- KBiTi$_{2}$O$_{6}$ (Fm$\bar{3}$m): LDA (VWN) calculated smallest direct gap 1.629 eV [experiment: K0.5Bi0.5TiO3 (alloy, P4mm): optical gap = 3.01 eV (ceramic, direct, UV-visible)]
- ZrTi$_{2}$VSi$_{4}$ (Pmmm), under an applied pressure of 12 GPa: r²SCAN+D3(BJ)-ATM volume 13.6 Å³ per atom
- SnGe$_{2}$ (P$\bar{3}$m1): PBE volume 28.0 Å³ per atom
- HfTa (R$\bar{3}$m): r²SCAN+rVV10 density of states within about 0.2 eV of the Fermi level 1.221 states/eV per atom, mean Fermi velocity 5.291 10⁵ m/s
- KLiBi$_{2}$O$_{6}$ (R32): PBEsol energy of formation -1.17 eV per atom
- LiPdGa$_{2}$ (Fm$\bar{3}$m), (001) plane strained biaxially by +2.4%: PBEsol (remark: without LO-TO splitting) top optical phonon 370 cm⁻¹
- In$_{5}$AlSb$_{6}$ (P$\bar{4}$m2), under an applied pressure of 6 GPa: LDA mean electron mass 0.03 electron masses
- InBr, sheet: PBEsol electron affinity 2.77 eV